DFT results

NH2* + O* → NH* + OH* on Al-terminated Ni2Al3(10-11) was studied in rev-vdW-DF2, where its N-H separation at the saddle point for the dissociating bond equals 1.43 angstrom, its H-O bond length in the transition state (forming bond) equals 1.15 angstrom, its ν_imag of the transition state (magnitude, slab frozen) equals 722 cm⁻¹, its net atomic Bader charges summed over the adsorbate in the transition state equals -2.49 e and its ΔZPE‡ (forward) equals -0.13 eV.

Within rev-vdW-DF2, the reaction Ta((CH3)3CN)(N(CH3)2)(NH2)* → Ta((CH3)3CN)(HN(CH3)2)(NH)* on N-terminated ε-TaN(10-11) is found to have a N-H separation at the saddle point for the dissociating bond of 1.29 angstrom, a N-H bond length in the transition state (forming bond) of 1.35 angstrom, a ν_imag of the transition state (magnitude, slab frozen) of 1305 cm⁻¹, a net atomic Bader charges summed over the adsorbate in the transition state of -0.17 e and a ΔZPE‡ (forward) of -0.12 eV.

Within rev-vdW-DF2, the reaction Ti(N(CH3)2)2(NH2)(Cp)* → Ti(HN(CH3)2)(N(CH3)2)Cp(NH)* on N/Ti-terminated TiN(100) (remark: further bonds break past the saddle) is found to have a N-H separation at the saddle point for the dissociating bond of 1.06 angstrom, a N-H bond length in the transition state (forming bond) of 1.66 angstrom, a ν_imag of the transition state (magnitude, slab frozen) of 94 cm⁻¹, a net atomic Bader charges summed over the adsorbate in the transition state of -0.49 e and a ΔZPE‡ (forward) of -0.02 eV.